yttrium scandium nitride (YSc₂N₃) (Cmcm, no. 63), Si replacing N (next to 2 Sc and 3 Y), sublattice concentration 1/18 by HSE06 hybrid DFT => unit-cell edge length a 11.85 Å, b 6.460 Å, lattice constant c 4.745 Å, avg. dopant–NN distance (5 neighbors) 2.577 Å, relative change in mean atomic volume 4.037 %